Computed values

r2SCAN meta-GGA gives monoclinic InAl5As5Sb (Cm) a ρ_calc of 4.167 g/cc, a nearest-neighbor distance averaged over all atoms of 2.484 Å, an a-axis length of 13.68 Å, a lattice parameter b of 4.123 Å, a cell parameter along the c axis of 11.66 Å and a lattice parameter β (conventional cell) of 115.3 deg.
WC predicts that hexagonal Mn3N (P6322) has a magnetic moment per atom of 0.89 Bohr magnetons per atom.
PBEsol+SOC gives USiS (P4/nmm) (+2.4% biaxial strain in the (001) plane, other dimensions held) a magnetic moment per atom of 0.46 Bohr magnetons per atom.
HSE06 hybrid DFT predicts that LaCoAl6 (P4/mmm) has a theoretical E_gap of 0.00 eV.
HSE06 hybrid DFT gives tetragonal Ba2Ni2Pd2Sb3 (I-4m2) (lattice fixed to that of Ba2Pt2Pd2Sb3) an average DOS within approximately ±0.2 eV of the Fermi level of 0.422 states/eV per atom.
PET-OMat-S (machine-learned potential) predicts that triclinic Cu4ZnGe (P-1) has a GH of 28.41 GPa, a Young's modulus (Voigt–Reuss–Hill average) of 78.52 GPa, an isotropic Poisson ratio (VRH) of 0.382, a polycrystalline longitudinal elastic wave velocity vl of 4.214 km/s, a S-wave velocity of the polycrystalline material of 1.843 km/s and a Debye temperature from elastic constants of 263.6 K.
HSE06 hybrid DFT predicts that Na2CO3 (P63/mmc) (-1% biaxial strain in the (0001) plane) has a lattice strain perpendicular to the (0001) planes of 1.054 %.
SevenNet-0+D3(BJ) (machine-learned potential) predicts that monoclinic Ba2Zn2PSbO (Cm) (remark: doubtful: it relaxed to a cell whose proportions differ from the given one's by over 8%) has an average volume per atom of 24.0 Å³/atom.